The band of the bend of OH bonded to Si (the higher in wavenumber of 2 such; one mode per cell) at the reacting site after the step O-H* + HfCp2Cl2 → O-Hf(C5H5)2Cl* + HCl on OH-terminated α-cristobalite SiO2(101) with 4.9 single Si-OH groups per nm² (1.6 nm² supercell) was studied in DFT (PBEsol) (remark: not checked against measurements; the product may have lower forms), where its infrared intensity (per cell, field normal to the surface) equals 10 km/mol. Within rev-vdW-DF2, the band of the symmetric C-H stretch of CH3 bonded to C (mixed with the antisymmetric C-H stretch of CH3 bonded to O; 2 modes per cell) at the reacting site after the step Si-H* + Hf(MeCp)2Me(OMe) → Si-Hf(MeCp)2(OMe)* + CH4 on hydrogen-terminated silicon (100)-(2×1) with one hydrogen atom at each end of every dimer (1.2 nm² supercell) (remark: not checked against measurements; the product may have lower forms) is found to have an infrared intensity (per cell, field normal to the surface) of 26 km/mol. Within r²SCAN+rVV10, the band of the bend of OH bonded to two Zn (mixed with the bend of OH bonded to Al and In; bend of OH bonded to Ga; the higher in wavenumber of 2 such; one mode per cell) at the reacting site before the step O-AlCl2* + H2O → O-AlCl(OH)* + HCl (earlier: AlCl3 monomer binds at O-H and loses Cl as HCl) on amorphous InGaZnO4 with 6.9 OH per nm² (1.2 nm² cell) (remark: not checked against measurements; one small patch, and a learned potential made the glass) is found to have an infrared intensity (per cell, field normal to the surface) of 3.8 km/mol.